{"compound": "LiYTe2", "space_group": "R-3m", "method": "DFT-PBEsol", "formation energy [eV per atom]": -1.31}
{"compound": "ZnAl2O4", "space_group": "I4/mmm", "measured": "ZnAl2O4 (Fd-3m): formation enthalpy = -2071 kJ/mol (298 K)", "method": "MACE-MPA-0 (machine-learned potential)", "formation energy [eV per atom]": -1.56}
{"compound": "CuAlO2 (cuprous aluminate)", "space_group": "P3m1", "method": "DFT-r2SCAN", "formation energy [eV per atom]": -1.85}
{"compound": "CsLiSO4 (lithium cesium sulfate)", "space_group": "P6_3", "method": "MACE-MPA-0 (machine-learned potential)", "formation energy [eV per atom]": -2.05}
{"compound": "Ru2PtNi9", "space_group": "P4/mmm", "method": "DFT-r2SCAN", "remark": "doubtful: it includes the strain energy of another functional's geometry", "formation energy [eV per atom]": 0.04}
{"compound": "Fe2VSi2", "space_group": "Pbcm", "method": "DFT-PBE", "formation energy [eV per atom]": -0.45}
{"compound": "Ir2PtPdSi4", "space_group": "Pm", "method": "DFT-PBEsol", "formation energy [eV per atom]": -0.76}
{"compound": "Sc2Ge2Te5", "space_group": "P-3m1", "method": "PET-MAD-S 1.6 (machine-learned potential)", "remark": "doubtful: it includes the strain energy of another functional's geometry", "formation energy [eV per atom]": -0.77}